Simulation summary

Compound; Symmetry; Theory; Result
C8H11N5; P-1, no. 2; r2SCAN+rVV10 shifted to the HSE06 gap; "onset of direct absorption at 1 per μm 4.36 eV; calculated onset above band gap 0.01 eV; onset of direct absorption at 10 per μm 5.28 eV; direct absorption at 589 nm 0.00 per μm; efficiency of an ideal solar cell 0.5 μm thick by direct absorption 0.0 %"
Cs2PaBr2Cl4; C2/m, no. 12; r2SCAN+rVV10; "nearest neighbours (Pa–Cl) 2.64 Å; nearest neighbours (Pa–Br) 2.81 Å; nearest neighbours (Cs–Cl) 3.66 Å"